Computed values

ωB97M-V//ωB97X-D3(BJ) predicts that the gas-phase dissociation GeMe3⁺ → GeMe2 + CH3⁺ (remark: not checked against measurements; a structure keeps a stray imaginary mode) has a dissociation energy at 0 K of 5.51 eV.
ωB97M-V//ωB97X-D3(BJ) gives the gas-phase dissociation SnCl3(OAc)⁺ (rearranged) → SnCl3 + OAc⁺ (rearranged) (remark: not checked against measurements) a dissociation energy at 0 K of 1.03 eV.